Simulation summary

Mg2OS in Pmmn, (001) biaxial strain, ε = +0.8% / r²SCAN / a-axis length 3.547 angstrom / cell length b 4.018 angstrom / c-axis length 7.817 angstrom / density ρ 2.882 g/cm^3 / mean nearest-neighbour distance 2.148 angstrom / shortest S nearest-neighbour distance 2.528 angstrom